Formula  Case  Functional  Remark  Ec − ε(0/2-) [eV]  Ec − ε(0/-) [eV]  Ec − ε(-/2-) [eV]
interstitial O₂ in low-density a-InGaZnO₄ (5.53 g/cm³)  at a site beside a void where it rests at charge 0 as a triplet O2 molecule, with O bonded to no metal, and O bonded to no metal  HSE06  a learned potential made the glass; not checked against measurements, and a related check on crystals missed; one site in one model; includes a lasting rearrangement of the glass  0.01  0.01  0.01